DFT results

crystal	functional	remark	energy of the segregated solute minus that at its most stable site in bulk Ir [eV]
Ru diffusion along the Σ5 (001) twist grain boundary in fcc Ir	DFT (r2SCAN)	this method missed its lab check; not relaxed in its magnetic state	-0.05